Computed values

[LDA] Ca3ZnO4 (space group Pmn21), neutral O vacancy (site 2 of 3), 32-atom cell, from the pure elements (remark: doubtful: it includes the strain energy of another functional's geometry): defect formation energy = 5.42 eV
[HSE06+D3(BJ)] BrHHfSe (space group R3m), atomically thin sheet, 1-layer-thick film (remark: doubtful): E_vac − E_CBM = 3.65 eV